Compound & Symmetry & Method & Result \\
\hline
orthorhombic Cs2LiInBi2 & #72 & r2SCAN+rVV10 & number of 5p electrons per cesium atom in filled states 5.9; centre of gravity of the occupied Cs 5p states with respect to the top of the valence band -9.77 eV; number of 5s electrons per indium atom in filled states 1.2; centre of gravity of the occupied In 5s states with respect to the top of the valence band -5.32 eV; number of 5p electrons per indium atom in filled states 1.9; number of 6s electrons per bismuth atom in filled states 1.7 \\
triclinic C15H15N5O2 & #2 & r2SCAN+rVV10 & number of 2p electrons per nitrogen atom in filled states 3.4; centre of gravity of the occupied N 2p states with respect to the top of the valence band -5.11 eV \\
La12Ni6P & Im-3 & DFT (r2SCAN) & number of 3p electrons per phosphorus atom in filled states 3.9; band center ε_3p − EF of occupied P states -2.65 eV \\
hexagonal Ti2Co3Ge & #194 & DFT (r2SCAN) & number of 3d electrons per titanium atom in filled states 2.9; band center ε_3d − EF of occupied Ti states -2.10 eV; number of 3d electrons per cobalt atom in filled states 7.9; band center ε_3d − EF of occupied Co states -2.04 eV; number of 4s electrons per germanium atom in filled states 1.4; band center ε_4s − EF of occupied Ge states -9.99 eV \\
monoclinic Ti2V3Al2 & #12 & DFT (r2SCAN) & number of 3d electrons per titanium atom in filled states 2.9; band center ε_3d − EF of occupied Ti states -1.62 eV; number of 3d electrons per vanadium atom in filled states 3.9; band center ε_3d − EF of occupied V states -1.74 eV; number of 3p electrons per aluminum atom in filled states 2.6; band center ε_3p − EF of occupied Al states -2.90 eV \\
SrIn4 & I4/mmm & DFT (r2SCAN) & number of 5s electrons per indium atom in filled states 1.1; band center ε_5s − EF of occupied In states -5.90 eV; number of 5p electrons per indium atom in filled states 2.3; band center ε_5p − EF of occupied In states -3.10 eV \\
orthorhombic BiSCl & #62 & r2SCAN+rVV10 & number of 6s electrons per bismuth atom in filled states 2.0; centre of gravity of the occupied Bi 6s states with respect to the top of the valence band -9.46 eV; number of 6p electrons per bismuth atom in filled states 2.0; number of 3p electrons per sulfur atom in filled states 4.6; centre of gravity of the occupied S 3p states with respect to the top of the valence band -1.79 eV; number of 3p electrons per chlorine atom in filled states 5.5 \\
hexagonal Ba3Cu2Zn4 & #187 & DFT (r2SCAN) & number of 5p electrons per barium atom in filled states 6.0; band center ε_5p − EF of occupied Ba states -13.93 eV; number of 3d electrons per copper atom in filled states 9.9; band center ε_3d − EF of occupied Cu states -2.82 eV; number of 3d electrons per zinc atom in filled states 10; band center ε_3d − EF of occupied Zn states -7.40 eV \\
orthorhombic V4CAs2 & #55 & DFT (r2SCAN) & number of 4p electrons per arsenic atom in filled states 3.7; band center ε_4p − EF of occupied As states -4.55 eV \\
rhombohedral La3Co7Ni2 & #166 & DFT (r2SCAN) & number of 5d electrons per lanthanum atom in filled states 2.7; band center ε_5d − EF of occupied La states -2.56 eV; number of 4f electrons per lanthanum atom in filled states 0.3; band center ε_4f − EF of occupied La states -1.69 eV; number of 3d electrons per cobalt atom in filled states 7.8; band center ε_3d − EF of occupied Co states -2.28 eV \\
monoclinic C3H6NNaO4 & #14 & r2SCAN+rVV10 & number of 2p electrons per carbon atom in filled states 2.5; centre of gravity of the occupied C 2p states with respect to the top of the valence band -4.75 eV; number of 2p electrons per oxygen atom in filled states 4.8; centre of gravity of the occupied O 2p states with respect to the top of the valence band -3.39 eV; number of 2p electrons per nitrogen atom in filled states 3.2; centre of gravity of the occupied N 2p states with respect to the top of the valence band -3.70 eV \\
hexagonal Y6AlTe2 & #189 & r2SCAN+rVV10 & number of 4d electrons per yttrium atom in filled states 2.2; band center ε_4d − EF of occupied Y states -1.59 eV; number of 3p electrons per aluminum atom in filled states 2.5; band center ε_3p − EF of occupied Al states -1.59 eV; number of 5s electrons per tellurium atom in filled states 1.6; band center ε_5s − EF of occupied Te states -12.71 eV \\
monoclinic Rb2KYbF6 & #14 & DFT (r2SCAN) & number of 4f electrons per ytterbium atom in filled states 13; centre of gravity of the occupied Yb 4f states with respect to the top of the valence band -1.08 eV; number of 2p electrons per fluorine atom in filled states 5.7; centre of gravity of the occupied F 2p states with respect to the top of the valence band -2.89 eV \\
tetragonal PdIn4 & #123 & DFT (r2SCAN) & number of 4d electrons per palladium atom in filled states 9.3; band center ε_4d − EF of occupied Pd states -3.57 eV; number of 5s electrons per indium atom in filled states 1.2; band center ε_5s − EF of occupied In states -5.36 eV; number of 5p electrons per indium atom in filled states 1.9; band center ε_5p − EF of occupied In states -3.03 eV \\
rhombohedral Dy(HCO2)3 & #160 & DFT (r2SCAN) & number of 5d electrons per dysprosium atom in filled states 1.2; centre of gravity of the occupied Dy 5d states with respect to the top of the valence band -4.02 eV; number of 1s electrons per hydrogen atom in filled states 0.8; centre of gravity of the occupied H 1s states with respect to the top of the valence band -5.63 eV; number of 2p electrons per carbon atom in filled states 2.0; centre of gravity of the occupied C 2p states with respect to the top of the valence band -5.88 eV \\
La4RhTe3 & P2/c & r2SCAN+rVV10 & number of 5d electrons per lanthanum atom in filled states 2.1; band center ε_5d − EF of occupied La states -2.59 eV; number of 4f electrons per lanthanum atom in filled states 0.2; band center ε_4f − EF of occupied La states -2.30 eV; number of 4d electrons per rhodium atom in filled states 8.3; band center ε_4d − EF of occupied Rh states -2.55 eV \\